Simulation summary

cleavage of the Ge–Ge bond in GeH2(GeH3)-GeH3 (Ge cluster model) by HF in aqueous solution, 4 additional explicit water molecules, 1 M etchant, direct pathway without adduct formation | B3LYP-D4/C-PCM (remark: this method missed its lab check; a structure keeps a stray imaginary mode; ωB97M-V's barriers for Ge and SiGe are far above those from measured etch rates) | Gibbs free energy increase at 25 °C between the two points that define the ωB97M-V barrier: 161.8 kJ/mol
fluorinated monoclinic HfO2(-111), with 18.3 F per nm², after adding 6.1 HF per nm², one impact of a neutral 50 eV Ar atom, normal incidence, impact parameters 1.12 Å to H (2.2 Å deep) and 0.58 Å to O (2.9 Å deep), slab at 0 K, depth measured from the topmost host atom, positive inward | r2SCAN molecular dynamics (remark: one trajectory, not a mean) | nearest-neighbor distance dNN of the projectile at 26 fs: 2.08 Å | nearest-neighbor distance dNN of the projectile at 30.2 fs: 1.61 Å | nearest-neighbor distance dNN of the projectile at 44.6 fs: 1.75 Å | nearest-neighbor distance dNN of the projectile at 51.6 fs: 2.01 Å | nearest-neighbor distance dNN of the projectile at 109.9 fs: 2.34 Å | nearest-neighbor distance dNN of the projectile at 220.5 fs: 2.46 Å
4H-SiC (P63mc), B on C's site next to Ge on Si's site, 4H polytype, charge -1, on the C site with 4 Si at 1.89 Å and the Si site with 4 C at 1.89 to 1.90 Å, atom: Si with 1 B at 1.90 Å and 3 C at 1.90 to 1.91 Å, 1.9 Å from the defect | DFT (r2SCAN) | ground-state Bader charge of Si: 2.60 e | Si Bader charge variation ΔQ with respect to the perfect lattice: -0.16 e
silicon-I, (Sb_Si + N_i) complex, lowest-energy structure taken separately for each charge | DD-r2SCAN | charge-state transition level (+2/+1) referenced to the VBM: 0.08 eV | pressure derivative of the (+2/+1) level position above the valence-band maximum: -9 meV/GPa | rate of change with pressure of EC − ET for the (+2/+1) level: -8 meV/GPa
In-Ga-Zn oxide (amorphous, 2:1:3 metal atomic ratio), In atom (neighbours O at 2.10, 2.14, 2.15 and 2.20 Å; H at 1.84 Å; nearest metal Zn at 3.00 Å; 1.84 Å from the defect) at interstitial H (charge -1; as H on metal; nearest metals In at 1.8 Å, Ga at 1.9 Å, Zn at 2.5 Å, Zn at 3.2 Å and In at 3.3 Å) | DFT (r2SCAN) (remark: not checked against measurements; a learned potential made the glass; usually not the lowest form at this charge; includes a lasting rearrangement of the glass; without the cell's charged background, about 0.2 eV higher per unit of positive charge; with the core hole its sign may differ) | initial-state In 1s binding energy relative to the average for indium in the defect-free film: 0.19 eV | initial-state In 1s core-level binding energy shift relative to the same atom in the defect-free structure: 0.14 eV
gaseous GeH4, name: germane | G0W0@ωB97X-D3(BJ)//ωB97X-D3(BJ) | vertical ionization energy from occupied level 1 (counted from the HOMO, degenerate levels as one): 12.6 eV | vertical ionization energy from occupied level 2 (counted from the HOMO, degenerate levels as one): 19.0 eV
initially bare ZrN(100), after adsorbing 2.4 S per nm², reaction 1/2 S2(g) → S(surface), 0.84 nm² cell | RPBE//r2SCAN+rVV10 (remark: not checked against measurements) | mean energy of reaction for building up this coverage from zero: -1.83 eV | mean differential reaction energy over the coverage step from 1.2 per nm² to this coverage: -1.69 eV
AlN:Mg,Ge (4.17 and 4.17 cat%, respectively), layered hexagonal structure with the layers fixed flat, unstressed, disorder represented by a single Al44Mg2Ge2N48 quasirandom cell | r2SCAN+rVV10 | ECN of N: 4.7 | average bond length lav of N: 1.949 Å
clean Mo(110), band of the Ga-C stretch of CH3 bonded to Ga and Mo (one mode per cell) at the reacting site after the step GaMe3 → GaMe2* + Me*, A_cell = 1.1 nm² | r2SCAN+rVV10 (remark: not checked against measurements; the product may have lower forms) | out-of-plane IR intensity per cell: 0.7 km/mol
wurtzite Zn0.67Mg0.33O with 16.7% Sr on the cation sublattice, unstressed, disorder represented by a single Zn24Mg16Sr8O48 quasirandom cell | DFT (PBEsol) (remark: not checked against measurements) | kt^2: 13.9 %
amorphous In-Zn-O with In:Zn = 1:2, In atom (bonded to 6 O at 2.12 to 2.59 Å), pristine structure from quench run 4 | r2SCAN with semicore states (remark: such values missed their lab check, which had only other elements; a learned potential made the glass; the sign means little, as η is near 1) | indium-115 quadrupolar coupling C_Q: -197 MHz
one Se atom on free-standing graphene with a divacancy, where it lands | r2SCAN+rVV10 | highest harmonic vibrational frequency of the guest (sheet fixed): 341 cm^-1 | wavenumber of the guest's 2nd highest vibration in the harmonic approximation (sheet immobilised): 307 cm^-1 | wavenumber of the guest's 3rd highest vibration in the harmonic approximation (sheet immobilized): 149 cm^-1
gas-phase dissociative ionization e⁻ + InH2(SMe) → InH2 + SMe⁺ (rearranged) + 2 e⁻ | B2GP-PLYP-D3(BJ)//ωB97X-D3(BJ) (remark: not checked against measurements) | thermodynamic threshold energy at 0 K: 11.03 eV
hydrogenated a-Si containing 10 atomic percent hydrogen (represented by H12Si108), reaction Si-Si + HCl → Si-Cl + H-Si of one molecule with one Si-Si bond, single bond picked as typical, 2.29 Å, attacked Si with 1 H and 3 Si, leaving Si with 4 Si, bond angles to it 103°, 113° and 123° | r2SCAN+rVV10 (remark: barely checked against measurements; a learned potential made the glass; probably about 0.2 eV too low, to judge by coupled cluster on molecules; the attacked bond doesn't fully break) | Ea (from the molecule's lowest state next to the bond): 0.18 eV
CuAu-type InGaAs2, (Te_As + V_In) complex, ordered alloy, ground-state structure in each charge state | hybrid DFT (HSE06) (remark: not checked against measurements) | lowest principal value of the force dipole tensor at defect charge q = -2, Fermi level at the top of the valence band (positive when it dilates the crystal): -9.0 eV | elastic dipole P_mid (intermediate eigenvalue, positive for outward expansion of the crystal), charge -2, EF = VBM: -7.7 eV | largest elastic dipole eigenvalue at charge -2, Fermi energy at the valence-band maximum (positive if the lattice expands): -1.4 eV
cubic diamond (carbon), (Al_C + B_C) complex, charge +1, spin 1/2, about Cs symmetry, nucleus: C with 3 C at 1.50 to 1.52 Å and 1 Al at 1.80 Å, 2.88 Å from the atom with the most spin, mean of 2 alike | r2SCAN on HSE06 geometries (remark: probably depends on the cell's size) | Voronoi spin population of the atom: 0.042 electrons
amorphous In-Ga-Zn oxide (In:Ga:Zn = 1:3:2), O atom (bonded to 2 Ga and 1 Zn; 2.79 Å from the defect) at an O vacancy (charge +2; the missing O was bonded to 2 Ga and 1 Zn; nearest metals Ga at 1.9 Å, Zn at 2.6 Å, Ga at 2.6 Å, Ga at 3.3 Å and Zn at 3.4 Å) | HSE06 on r2SCAN geometries (remark: such values missed their lab check; a learned potential made the glass) | C_Q (e²qQ/h) of ¹⁷O: 5.42 MHz
amorphous Ga-Zn-O with Ga:Zn = 1:5, O atom (bonded to 1 Ga and 3 Zn; 3.57 Å from the defect) at interstitial H (charge +1; as a hydroxyl; nearest metals Zn at 2.6 Å, Zn at 2.6 Å, Zn at 2.7 Å, Zn at 3.1 Å and Ga at 3.4 Å) | HSE06 on r2SCAN geometries (remark: such values missed their lab check; a learned potential made the glass; includes a lasting rearrangement of the glass) | C_Q (e²qQ/h) of ¹⁷O: 2.46 MHz
wurtzite GaN (P63mc), B on Ga's site next to Ca on Ga's site, net spin 2 μB at charge +1 and 1 μB at charge 0 | HISS (remark: the same atoms are lower as another defect; this method missed its lab check) | charge-state transition level (+1/0) referenced to the VBM: 0.39 eV | charge-state transition level (+1/0) under the CBM: 3.67 eV
sphalerite (zinc sulfide), Na_i | hybrid DFT (HSE06) (remark: a lower state may be missing; this method missed its lab check) | most positive stable charge state: 1 e | lowest value of q among the stable charge states: 0.00 e
rutile germanium dioxide, As_Ge, charge 0, spin 1/2, about D2h symmetry, nucleus: Ge with 6 O at 1.88 to 1.91 Å, 3.45 Å from the atom with the most spin, mean of 4 alike | hybrid DFT (HSE06) (remark: this charge is never the stable one; the isotropic part lacks core polarization) | ⁷³Ge principal hyperfine coupling constant of smallest magnitude: -13.9 MHz | principal HFCC A(⁷³Ge), intermediate in magnitude: -14.0 MHz | principal component of A(⁷³Ge) with the largest absolute value: -14.8 MHz
α-cristobalite SiO2(101) with a single-silanol density of 4.9 × 10^14 cm⁻², etch step (*O)SiF3 + HF(g) + NH3(g) → *OH + NH3(g) + SiF4(g) (HF breaking the last Si-O back bond, with NH3 as the proton's relay; once the site has reacted with 2 HF), A = 1.63 nm² per surface cell | ωB97M-V//r2SCAN+rVV10 (remark: not checked against measurements; a proton is already shared or passed in the adsorbed state) | joint adsorption energy of both molecules prior to reaction, with negative values for bound states: -1.70 eV
HZO (HfZrO4) (Pc, monoclinic), (Ga_Hf + Si_Hf) complex, ordered alloy, ground-state structure in each charge state | hybrid DFT (HSE06) (remark: not checked against measurements) | charge-state -1 relaxation volume, Fermi level pinned to the valence band edge: 3.4 Å³ | relaxation volume in charge state -1 with the Fermi level at the conduction band minimum: 1.7 Å³ | strain derivative of the defect formation energy, dE_f/dε, for biaxial tension in the (001) plane, q = -1, EF at the VBM: -132 meV/% | ∂E_form/∂ε for [100] uniaxial loading with free lateral relaxation, tensile strain positive, charge -1, Fermi energy at the VBM: -92 meV/%
the reaction CH3CCHCCH3* → CH3CCHCCH2* + H* on Al-terminated Ni2Al3(10-11) | RPBE//rev-vdW-DF2 (remark: not checked against measurements) | ΔEr (each adsorbed species calculated separately): 0.03 eV
amorphous In-Zn-O with In:Zn = 1:1, O atom (bonded to 2 In and 2 Zn; 2.81 Å from the defect) at an O vacancy (charge +2; the missing O was bonded to 2 In and 2 Zn; nearest metals In at 2.4 Å, In at 2.7 Å, Zn at 2.7 Å, Zn at 2.7 Å and Zn at 2.7 Å) | LAK on r2SCAN geometries (remark: such values missed their lab check; a learned potential made the glass) | C_Q (e²qQ/h) of ¹⁷O: -2.22 MHz
In-Ga-Zn oxide (amorphous, 1:3:6 metal atomic ratio), metal with a share of the trapped electrons at an O vacancy holding one H (charge -1; with two electrons trapped on metals) | r2SCAN ΔSCF (remark: not checked against measurements; a learned potential made the glass; without the cell's charged background, about 0.2 eV higher per unit of positive charge; some sites may ionize in a larger cell; some sites aren't minima in HSE06; some sites include a lasting rearrangement of the glass; most sites are probably less stable than at charge +1) | mean Ga 2p core-level binding-energy shift over 23 Ga sites (relative to the Ga mean in the defect-free film): -0.56 eV | minimum Ga 2p core-level binding-energy shift over 23 Ga sites (relative to the Ga mean in the defect-free film): -1.01 eV | XPS binding-energy shift of Ga 2p from the gallium average in the defect-free film (highest value among 23 sites where the probed atom is Ga): -0.13 eV
(Mg, Hf)-codoped w-GaN with Mg on 16.7% and Hf on 16.7% of cation sites, (0001) thin film under 0% biaxial strain, one quasirandom Ga32Mg8Hf8N48 supercell | r2SCAN+rVV10 | ECN of N: 3.9 | average bond length lav of N: 1.985 Å
Ir_6 on hydroxylated α-Al2O3(0001) (15.3 bridging OH nm⁻²), putative global minimum, unreacted with the surface | r2SCAN+rVV10 (remark: this method missed its lab check; the intact adatom is only metastable) | binding energy per atom relative to isolated adatoms (positive = bound): 3.07 eV | detachment energy of one atom to an isolated adatom: 4.51 eV
Si–O bond hydrolysis of Si(OH)2F-OH in water, 3 additional explicit water molecules, pure water, associative pathway, not the lowest one found | PBE0-D3(BJ)/SMD//B3LYP-D4 (remark: this method missed its lab check; a structure keeps a stray imaginary mode) | free energy of activation ΔG_act (25 °C, max. rise from reactants or any prior minimum): 56.1 kJ/mol
In-Ga-Zn oxide (amorphous, 3:1:1 metal atomic ratio), O atom (neighbours Zn at 1.96 Å (which has 4 O), In at 2.13 Å (6 O), In at 2.13 Å (6 O), In at 2.18 Å (6 O)), pristine, quenched model 6, 1 eV broadening, energies calibrated against the measured ZnO peak | LAK with a full core hole on r2SCAN geometries (remark: such values missed their lab check; a learned potential made the glass) | oxygen K-edge photoabsorption onset (defined by σ reaching 0.25 Mb): 532.01 eV | centroid energy of the O K-edge absorption spectrum between 528 and 548 eV: 538.55 eV | location of the 1st of 2 maxima in the O K-edge absorption cross-section: 533.8 eV | position of the 2nd of 2 oxygen K-edge absorption peaks: 538.1 eV
gas-phase ion-pair formation e⁻ + Se(OiPr)2 → Se(OiPr)⁻ + OiPr⁺ (rearranged) + e⁻ | CCSD(T)//ωB97X-D3(BJ) (remark: not checked against measurements) | thermodynamic threshold energy at 0 K: 6.41 eV
an extra Sc atom in hydrogenated amorphous silicon nitride (SiN:H) with 20% H, charge +3, mean over cells' lowest sites | DFT (r2SCAN) (remark: this method missed its lab check; the glass is a bond-switching model) | nearest-neighbor distance of Sc: 2.15 Å